First-principles data

- interstitial H in amorphous In-Zn oxide (In:Zn = 2:1), 168-atom sample no. 6: HSE06 + transition-state theory with r2SCAN prefactors (remark: a learned potential made the glass; the activation energy is too high, to judge by measurements; corrected for the glass's own relaxation) activation energy of the defect's diffusivity (charge +1, 100 to 400 °C) 0.88 eV
- SiC (space group F-43m), Mg on Si's site at the C core of the 90° Shockley partial, Burgers vector 1/6⟨112⟩, line along ⟨110⟩, glide plane (111), core structure: glide set, with the double-period reconstruction, one defect per 12.3 Å of line: DFT (r2SCAN) distance from Mg to its nearest atom (in the bulk, charge -1) 2.06 Å, Löwdin charge of Mg (in the bulk, charge -1) 1.55 e, Hirshfeld moment of Mg (in the bulk, charge -1) 0.06 μB
- a-In-Zn-O (cation ratio In:Zn = 1:1), Zn atom (neighbours O at 1.82, 1.86 and 2.00 Å; nearest metal Zn at 2.81 Å; 2.62 Å from the defect) at an O vacancy (charge +2; the missing O was bonded to 1 In and 3 Zn; nearest metals In at 1.9 Å, Zn at 2.2 Å, Zn at 2.6 Å, Zn at 3.0 Å and Zn at 3.3 Å): HSE06 ΔSCF on r2SCAN geometries (remark: not checked against measurements; a learned potential made the glass; includes a lasting rearrangement of the glass; without the cell's charged background, about 0.2 eV higher per unit of positive charge) core-level Zn 2p binding-energy shift (relative to its element's mean in the defect-free film) 0.62 eV
- an O vacancy near the interface of amorphous Al2O3 on amorphous SiO2, 1.2 Å into the amorphous Al2O3 from interface 2, total charge +1, reaction: H in the O vacancy → the vacancy + H on a nearby anion: DFT (r2SCAN) (remark: one path at one site in one model; may include a change elsewhere in the stack; more than one step, with one saddle converged; not checked against measurements) forward barrier 2.63 eV, reverse barrier 1.19 eV